Computed values

* Sr2Co2In (space group Immm), spins ferromagnetic: HSE average volume per atom 26.7 Å³/atom